First-principles data

* carbon (space group Fd-3m), nearest-neighbor S_C–S_C pair, charge +1, spin 1/2, about C2h symmetry, nucleus: C with 4 C at 1.52 to 1.55 Å, 3.91 Å from the atom with the most spin, mean of 4 alike: hybrid DFT (HSE06) isotropic HFCC for ¹³C 6.88 MHz, ¹³C anisotropic hyperfine parameter b (A∥ = a + 2b) 0.69 MHz, Voronoi spin population of the atom 0.006 electrons, s-orbital spin population in the atom's PAW sphere 0.001 electrons, p-orbital spin population in the atom's PAW sphere 0.002 electrons